Simulation summary

Cd4ZnTe5 (Cm), neutral Cd vacancy (site 4 of 4), 30-atom cell, from the pure elements
functional: PET-OMAD-S (machine-learned potential)
energy of formation: 2.30 eV

NaLiTaNbO6 (C2), neutral O vacancy (site 1 of 3), 30-atom cell, from the pure elements
functional: SevenNet-l3i5 (machine-learned potential)
energy of formation: 5.73 eV

tetragonal C4HfMgOs2 (#99), neutral Hf-on-Mg antisite, 32 atoms per supercell, pure elements as reference
functional: DFT-r2SCAN
remark: doubtful: it includes the strain energy of another functional's geometry
energy of formation: -3.17 eV

Ta4As3P (C2), neutral Ta vacancy (site 1 of 3), 32-atom cell, from the pure elements
functional: PET-MAD-S 1.6 (machine-learned potential)
energy of formation: 2.04 eV

monoclinic carborundum (#5), neutral Si-on-C antisite (site 1 of 3), C-rich environment, 30 atoms per supercell
functional: DFT-PBEsol
energy of formation: 2.63 eV

Ti2SiGeO8 (Immm), neutral Ti vacancy, 36-atom cell, from the pure elements
functional: r2SCAN+rVV10
remark: doubtful: it includes the strain energy of another functional's geometry
energy of formation: 15.28 eV

pyrite-type platinum dibismuthide, neutral Bi interstitial, Bi-rich environment, 24 atoms per supercell
functional: RPBE
remark: doubtful: it includes the strain energy of another functional's geometry
energy of formation: 4.45 eV

trigonal In3Ni2 (#164), neutral Ni vacancy defect, Ni-rich environment, 30 atoms per supercell
functional: DFT-PBE
remark: doubtful: it includes the strain energy of another functional's geometry
energy of formation: 0.37 eV

cubic ordered Hf0.25Zr0.75C (#221), neutral C vacancy defect (next to 2 Hf and 4 Zr), 32 atoms per supercell, pure elements as reference
functional: DFT-r2SCAN
energy of formation: 1.50 eV

rhombohedral GaInO3 (#148), neutral Ga vacancy defect, 40 atoms per supercell, pure elements as reference
functional: MACE-MPA-0+D3(BJ) (machine-learned potential)
energy of formation: 8.95 eV

WS2 (P63/mmc), neutral W vacancy, 24-atom cell, W-rich
functional: DFT (LDA)
remark: doubtful: it includes the strain energy of another functional's geometry
energy of formation: 6.66 eV

rhombohedral MgPbSeTe (#160), neutral Mg interstitial, 28 atoms per supercell, pure elements as reference
functional: r2SCAN+rVV10
energy of formation: 1.71 eV